First-principles data

formula & space group & theory & states at the Fermi level [per eV per atom] \\
\hline
Sc2Mn2Zn15 & #166 & DFT (r2SCAN) & 0.36 \\
CrNi2 & #63 & DFT (r2SCAN) & 1.16 \\
Zr3Cu8 & #62 & DFT (r2SCAN) & 0.59 \\
Ti5Nb2Pd & #139 & DFT (r2SCAN) & 1.28 \\
BaAgGa & P213 & DFT (r2SCAN) & 0.24 \\
La2CoSi & #11 & DFT (r2SCAN) & 0.81 \\
LaZn2Al2 & #139 & DFT (r2SCAN) & 0.29 \\
NiIr3 & Imm2 & DFT (r2SCAN) & 0.86 \\
CaYZnIn & #216 & DFT (r2SCAN) & 0.40 \\
Na3ScF7 & #8 & DFT (r2SCAN) & 0.095 \\
CaAu3Sb2 & #71 & DFT (r2SCAN) & 0.28 \\
TiRhSn & #189 & DFT (r2SCAN) & 0.34 \\
half-Heusler MnPdSb & - & DFT (r2SCAN) & 0.30 \\
MgGaSn2 & #123 & DFT (r2SCAN) & 0.39 \\
Chevrel-phase YMo6Se8 & - & DFT (r2SCAN) & 0.50 \\
Ca3MgAl8 & #160 & DFT (r2SCAN) & 0.43 \\
ZrCo2RuB & #123 & DFT (r2SCAN) & 0.38 \\
Ca2MgAg2 & #127 & DFT (r2SCAN) & 0.52 \\
ScCu2Zn2 & #11 & DFT (r2SCAN) & 0.36 \\
La3Pd8Au & #160 & DFT (r2SCAN) & 0.30 \\
ZrAlGe & #63 & DFT (r2SCAN) & 0.43 \\
La3Ag2Au4 & #12 & DFT (r2SCAN) & 0.76 \\
LaCo2AsN & #63 & DFT (r2SCAN) & 0.53 \\
La2NiIr & #11 & DFT (r2SCAN) & 0.55 \\